Simulation summary

hydroxylated m-ZrO2(-111) slab carrying 2.3 terminal OH, 2.3 bridging OH and 2.3 H2O per square nanometre, reaction O-H* + AlCl3 → O-AlCl2* + HCl (first ligand exchange), 1.33 nm² cell
functional: r2SCAN+rVV10
remark: not checked against measurements; includes a rearrangement of the surface
initial-state adsorption energy ΔE_ads (negative if energetically favourable): -3.46 eV

OH-terminated α-cristobalite SiO2(101) with 4.9 OH nm⁻² as single silanols, reaction O-GeH3* + H2O → O-GeH2(OH)* + H2 (co-reactant's ligand exchange; following O-H* + Ge2H6 → O-GeH3* + GeH4; the grafted Ge is bonded to one O of the surface; GeH3 = germyl), 1.63 nm² cell
functional: rev-vdW-DF2//r2SCAN+rVV10
remark: not checked against measurements
initial-state adsorption energy ΔE_ads (negative if energetically favourable): -0.67 eV
final-state energy with the by-product desorbed, referenced to the isolated reactants: -0.59 eV
energy of reaction with all products still adsorbed, relative to the isolated reactants: -0.67 eV
desorption energy of the gaseous byproduct: 0.08 eV

clean (10-10) surface of AlN, reaction AsH3(g) → AsH2* + H* (dissociative adsorption; AsH2 goes to the Al atom and H to the N atom) at two bonded surface atoms (bare Al and bare N), 1.23 nm² cell
functional: rev-vdW-DF2//r2SCAN+rVV10
remark: not checked against measurements
initial-state adsorption energy ΔE_ads (negative if energetically favourable): -0.87 eV
ΔE_rxn (separated reactants → product): -2.06 eV

hydroxylated α-Al2O3(0001), with 15.3 bridging OH per nm², reaction O-Zr(NEtMe)3* + H2O → O-Zr(NEtMe)2(OH)* + HNEtMe (co-reactant's ligand exchange; following O-H* + Zr(NEtMe)4 → O-Zr(NEtMe)3* + HNEtMe; the grafted Zr is bonded to one O and two OH of the surface), 1.37 nm² cell
functional: rev-vdW-DF2//r2SCAN+rVV10
remark: not checked against measurements
initial-state adsorption energy ΔE_ads (negative if energetically favourable): -0.62 eV
final-state energy with the by-product desorbed, referenced to the isolated reactants: -0.63 eV
overall reaction energy at the most favourable site found (isolated reactants → isolated products): -0.73 eV
energy of reaction with all products still adsorbed, relative to the isolated reactants: -0.65 eV
desorption energy of the gaseous byproduct: 0.02 eV

hexagonal La2O3(0001) with no adsorbates, etch step Br2(g) → Br and Br, at the surface (Br2 breaking its Br-Br bond), 1.20 nm² cell
functional: rev-vdW-DF2//r2SCAN+rVV10
remark: not checked against measurements
binding energy of the reactant to the surface (negative if bound): -1.13 eV
reaction energy ΔEr (product relative to isolated reactants): -0.93 eV

Br/Ge(111) at a coverage of one Br on every top-layer Ge atom, etch step (*Ge)3GeBr + H(g) → (*Ge)2GeHBr + *Ge• (H• breaking the Ge-Ge back bond), 1.25 nm² cell
functional: HSE06-D3(BJ)//r2SCAN+rVV10 with a ωB97M-V cluster correction
remark: not checked against measurements
binding energy of the reactant to the surface (negative if bound): 0.01 eV

Si(110), with one H on each top Si atom, etch step (*Si)(*SiH)Si(OH)2 + HF(g) → (*Si)SiF(OH)2 + *SiH2 (HF breaking the Si-Si chain bond; once the site has reacted with 1 H2O), 1.25 nm² cell
functional: HSE06-D3(BJ)//r2SCAN+rVV10 with a CCSD(T) cluster correction
remark: not checked against measurements
binding energy of the reactant to the surface (negative if bound): -0.46 eV
reaction energy ΔEr (product relative to isolated reactants): -0.57 eV

otherwise H-covered Ge(001)-2×1, reaction SiH2Cl2(g) → SiH2Cl* + Cl* (dissociative adsorption; SiH2Cl goes to the Ge atom and Cl to the Ga atom) at the two atoms of one dimer (bare Ge and bare Ga), 2.56 nm² cell
functional: rev-vdW-DF2//r2SCAN+rVV10
remark: not checked against measurements
binding energy before reaction (negative if bound): -0.43 eV
ΔE_rxn from the separated reactants to the product: -1.16 eV

(111) surface of CdF2, ligand transfer F* + AlCl(CH3)2 → Cl* + AlF(CH3)2, which hands Cl to a top Cd atom (originally bonded to 7 F), 1.50 nm² cell
functional: rev-vdW-DF2//r2SCAN+rVV10
remark: not checked against measurements
initial-state adsorption energy E_ads (negative values indicate binding): -1.71 eV
energy change of reaction, separated reactants to products after desorption: -0.98 eV

zinc-blende ZnS(110), with one H2S for each top Zn, a third of them split into SH and H, reaction S-H* + TiCl4 → S-TiCl3* + HCl (first ligand exchange), 1.22 nm² cell
functional: r2SCAN+rVV10
remark: not checked against measurements; the reference surface relaxed to a lower form
binding energy before reaction (negative if bound): -0.63 eV
energy change on going from the separated reactants to the separated products: 0.14 eV
reaction energy from separated reactants to separated products, best site found: -0.08 eV
E(adsorbed products) − E(separated reactants), before desorption: -0.23 eV
desorption energy E_des (gaseous product): 0.37 eV

amorphous AlOF, ligand transfer F* + NbCl5 → Cl* + NbFCl4, which hands Cl to a top Al atom (originally bonded to 4 F and 2 O), 1.39 nm² cell
functional: r2SCAN+rVV10
remark: not checked against measurements; one site of one small amorphous model; the starting site has a lower form
initial-state adsorption energy E_ads (negative values indicate binding): -1.62 eV
energy change of reaction, separated reactants to products after desorption: 0.09 eV
energy of the adsorbed products relative to the separated reactants, before desorption: -0.32 eV
desorption energy of the product molecule: 0.40 eV

(0001)-oriented β-Si3N4 with a mixed surface termination of F (6.0 per nm²) and NH (6.0 per nm²), ligand transfer F* + AlCl3 → Cl* + AlFCl2, which hands Cl to a top Si atom (originally bonded to 3 N and 1 F), 1.50 nm² cell
functional: ωB97M-V//r2SCAN+rVV10 with a CCSD(T) cluster correction
remark: not checked against measurements
initial-state adsorption energy E_ads (negative values indicate binding): -1.04 eV
energy change of reaction, separated reactants to products after desorption: 0.38 eV
energy of the adsorbed products relative to the separated reactants, before desorption: -0.73 eV
desorption energy of the product molecule: 1.12 eV

Si0.5Ge0.5(100)-(2×1):Cl (one Cl per dimer atom), etch step (*Si)GeCl3 + H(g) → *Si• + GeHCl3(g) (H• breaking the last Ge-Si back bond, from the Ge side; once the site has reacted with 2 Cl2), at a site with one Ge that starts bonded to Cl at 2.18, Cl at 2.18, Cl at 2.20, Cl at 2.77 and Si at 2.53 Å, whose 2.53 Å bond breaks, 1.22 nm² cell
functional: RPBE//r2SCAN+rVV10
remark: not checked against measurements; includes the strain of a crowded layer; one random arrangement of the alloy
binding energy of the reactant to the surface (negative if bound): 0.03 eV
ΔE_rxn (separated reactants → separated products, best site found): -5.09 eV

hydroxylated monoclinic HfO2(-111), with 2.3 terminal OH and 2.3 bridging OH per nm², reaction O-Mg(C5H5)* + H2O → O-Mg(OH)* + CpH (co-reactant's ligand exchange; following O-H* + MgCp2 → O-Mg(C5H5)* + CpH; the grafted Mg is bonded to two O and one OH of the surface), 1.31 nm² cell
functional: r2SCAN+rVV10
remark: not checked against measurements
initial-state adsorption energy ΔE_ads (negative if energetically favourable): -1.45 eV
final-state energy with the by-product desorbed, referenced to the isolated reactants: -0.14 eV
overall reaction energy at the most favourable site found (isolated reactants → isolated products): -0.35 eV
energy of reaction with all products still adsorbed, relative to the isolated reactants: -1.19 eV
desorption energy of the gaseous byproduct: 1.06 eV

hydroxylated bixbyite Y2O3(111) surface with a bridging OH density of 3.1 nm⁻², reaction O-Y(MeCp)2* + H2O → O-Y(MeCp)(OH)* + MeCpH (co-reactant's ligand exchange; following O-H* + Y(MeCp)3 → O-Y(MeCp)2* + MeCpH; the grafted Y is bonded to one O and one OH of the surface), 1.94 nm² cell
functional: r2SCAN+rVV10
remark: not checked against measurements
binding energy before reaction (negative if bound): -1.08 eV
energy change on going from the separated reactants to the separated products: 0.35 eV
reaction energy from separated reactants to separated products, best site found: -0.51 eV
E(adsorbed products) − E(separated reactants), before desorption: -0.26 eV
desorption energy E_des (gaseous product): 0.61 eV

otherwise H-passivated 3C-SiC(001)-2×1, reaction N2(g) → N2* (addition to dangling bonds; one N atom bonds to each site) at the two atoms of one dimer (bare Si and bare Si), 1.52 nm² cell
functional: RPBE//r2SCAN+rVV10
remark: not checked against measurements; one of the step's bonds has already formed
binding energy before reaction (negative if bound): 0.19 eV

(111) surface of CaF2, ligand transfer F* + SiCl2(CH3)2 → Cl* + SiFCl(CH3)2, which hands Cl to a top Ca atom (originally bonded to 7 F), 1.52 nm² cell
functional: RPBE//r2SCAN+rVV10
remark: not checked against measurements
initial-state adsorption energy E_ads (negative values indicate binding): 0.35 eV
energy change of reaction, separated reactants to products after desorption: -0.40 eV
energy of the adsorbed products relative to the separated reactants, before desorption: -0.06 eV
desorption energy of the product molecule: -0.34 eV

bare (100) facet of MgO, ligand transfer O* + PF5 → O-PF4* + F*, which hands F to a top Mg atom (originally bonded to 5 O), 1.41 nm² cell
functional: r2SCAN+rVV10
remark: not checked against measurements
initial-state adsorption energy E_ads (negative values indicate binding): -2.90 eV

otherwise H-covered diamond(111), reaction PH3(g) → PH2* + H* (dissociative adsorption) at two neighbouring top atoms (bare C and bare C), 0.88 nm² cell
functional: ωB97M-V//r2SCAN+rVV10
remark: not checked against measurements; a structure isn't fully relaxed; its electronic state is in doubt
binding energy before reaction (negative if bound): -0.32 eV
ΔE_rxn from the separated reactants to the product: -3.83 eV

ScF3(100) slab at its fivefold-coordinated site, ligand transfer F* + AlCl(CH3)2 → Cl* + AlF(CH3)2, which hands Cl to a top Sc atom (originally bonded to 5 F; already with 2 Cl in place of as many F), 1.62 nm² cell
functional: ωB97M-V//r2SCAN+rVV10
remark: not checked against measurements
initial-state adsorption energy E_ads (negative values indicate binding): -2.37 eV

clean GaN(000-1) with a 2×2 Ga-adatom reconstruction, reaction B(C2H5)3(g) → B(C2H5)2* + C2H5* (dissociative adsorption; B(C2H5)2 goes to the N rest atom and C2H5 to the Ga adatom) at an adatom and the nearest rest atom (bare Ga and bare N), 1.05 nm² cell
functional: r2SCAN+rVV10
remark: not checked against measurements
binding energy before reaction (negative if bound): -1.12 eV
ΔE_rxn from the separated reactants to the product: -3.17 eV

uncovered InAs(110) surface, reaction NH3 → NH2* + H* (dissociative adsorption), 1.57 nm² cell
functional: HSE06-D3(BJ)//r2SCAN+rVV10
remark: not checked against measurements
binding energy before reaction (negative if bound): -1.16 eV
ΔE_rxn from the separated reactants to the product: 0.58 eV
reaction energy ΔE, separated reactants → product, at the most favorable site found: 0.20 eV

(100) surface of HfF4, ligand transfer F* + SiBr4 → Br* + SiFBr3, which hands Br to a top Hf atom (originally bonded to 6 F), 1.52 nm² cell
functional: r2SCAN+rVV10
remark: not checked against measurements
initial-state adsorption energy E_ads (negative values indicate binding): -0.62 eV
energy of the adsorbed products relative to the separated reactants, before desorption: -0.76 eV
reaction energy with the surface in its lowest-energy configuration found, separated reactants to separated products: -0.31 eV

six-coordinate site of α-AlF3(01-12), ligand transfer F* + Si(CH3)3(NMe2) → NMe2* + SiF(CH3)3, which hands NMe2 to a top Al atom (originally bonded to 6 F), 1.92 nm² cell
functional: r2SCAN+rVV10
remark: not checked against measurements
initial-state adsorption energy E_ads (negative values indicate binding): -1.56 eV
energy change of reaction, separated reactants to products after desorption: 0.21 eV
energy of the adsorbed products relative to the separated reactants, before desorption: -1.42 eV
desorption energy of the product molecule: 1.63 eV
reaction energy with the surface in its lowest-energy configuration found, separated reactants to separated products: 0.00 eV

bare GaAs(110), etch step COF2(g) → COF (on 1 As) + F (on 1 Ga) (COF2 breaking its C-F bond), 1.35 nm² cell
functional: r2SCAN+rVV10
remark: not checked against measurements
binding energy of the reactant to the surface (negative if bound): -0.50 eV
reaction energy ΔEr (product relative to isolated reactants): -0.96 eV

bare monoclinic WO3(001), reaction H2O → OH* + H* (dissociative adsorption), 1.08 nm² cell
functional: r2SCAN+rVV10
remark: not checked against measurements
binding energy before reaction (negative if bound): -1.24 eV
ΔE_rxn from the separated reactants to the product: -0.13 eV
reaction energy ΔE, separated reactants → product, at the most favorable site found: -0.36 eV

otherwise H-terminated Ge(001)-(2×1), reaction SiH3Cl(g) → SiH3* + Cl* (dissociative adsorption; SiH3 goes to the Ge atom and Cl to the Sn atom) at the two atoms of one dimer (bare Ge and bare Sn), 2.56 nm² cell
functional: HSE06-D3(BJ)//r2SCAN+rVV10
remark: not checked against measurements
binding energy before reaction (negative if bound): -0.63 eV
ΔE_rxn from the separated reactants to the product: -1.60 eV

LaCl3(10-10), ligand transfer Cl* + HI → I* + HCl, which hands I to a top La atom (originally bonded to 8 Cl), 1.96 nm² cell
functional: HSE06-D3(BJ)//r2SCAN+rVV10
remark: not checked against measurements
initial-state adsorption energy E_ads (negative values indicate binding): -0.53 eV
energy change of reaction, separated reactants to products after desorption: -0.03 eV
energy of the adsorbed products relative to the separated reactants, before desorption: -0.39 eV
desorption energy of the product molecule: 0.36 eV
reaction energy with the surface in its lowest-energy configuration found, separated reactants to separated products: -0.18 eV

hydroxylated β-Ga2O3 substrate, (010) face, OH site density 5.8 nm^-2 (terminal) and 5.8 nm^-2 (bridging), reaction O-SnMe(NMe2)2* + H2O → O-SnMe(NMe2)(OH)* + HNMe2 (co-reactant's ligand exchange; following O-H* + SnMe(NMe2)3 → O-SnMe(NMe2)2* + HNMe2; the grafted Sn is bonded to one O and one OH of the surface), 1.37 nm² cell
functional: RPBE//r2SCAN+rVV10
remark: not checked against measurements
binding energy before reaction (negative if bound): -0.02 eV
energy change on going from the separated reactants to the separated products: -1.44 eV
reaction energy from separated reactants to separated products, best site found: -1.59 eV
E(adsorbed products) − E(separated reactants), before desorption: -0.21 eV

OH-covered a-InGaZnO4 with 6.9 OH sites per nm², reaction O-H* + ZnMe2 → O-ZnMe* + CH4 (first ligand exchange), 1.16 nm² cell
functional: r2SCAN+rVV10
remark: not checked against measurements; one patch of a glass that a learned potential made
initial-state adsorption energy ΔE_ads (negative if energetically favourable): -1.03 eV
final-state energy with the by-product desorbed, referenced to the isolated reactants: -1.26 eV
overall reaction energy at the most favourable site found (isolated reactants → isolated products): -1.49 eV
energy of reaction with all products still adsorbed, relative to the isolated reactants: -1.52 eV
desorption energy of the gaseous byproduct: 0.26 eV

hydroxylated wurtzite ZnO(0001) with 5.6 bridging OH/nm², reaction OH* + phenol → OPh* + H2O (surface group's replacement), 1.08 nm² cell
functional: HSE06-D3(BJ)//r2SCAN+rVV10
remark: not checked against measurements; the polar slab has an unscreened field
binding energy before reaction (negative if bound): -1.09 eV
reaction energy from separated reactants to separated products, best site found: -0.69 eV

bare GaSb(110) surface, reaction AsH2C(CH3)3(g) → AsHC(CH3)3* + H* (dissociative adsorption; AsHC(CH3)3 goes to the Ga atom and H to the Sb atom) at two bonded surface atoms (bare Ga and bare Sb), 1.58 nm² cell
functional: HSE06-D3(BJ)//r2SCAN+rVV10
remark: not checked against measurements
binding energy before reaction (negative if bound): -1.25 eV
ΔE_rxn from the separated reactants to the product: -0.92 eV